## carbon diselenide [P42/mnm]
DFT-LDA results
remark: doubtful
hole mass (harmonic mean over directions): 1.881 m_e